Computed values

Hf2Co3Ni4 [C2/m]
functional: DFT-PBEsol
calculated bandgap energy: 0.00 eV

InSbSeTe₂ [#160], 2 GPa
functional: DFT (LDA)
calculated bandgap energy: 0.00 eV

rock-salt SnSe [#225], (111) biaxial strain, ε∥ = +2.25%, ε⊥ = 0
functional: AM05
calculated bandgap energy: 0.00 eV
lab value: unstrained SnSe (orthorhombic, Pnma): band gap 0.9 eV

RhNi₇ [#225], -0.8% (001) biaxial strain
functional: PBEsol+SOC
calculated bandgap energy: 0.00 eV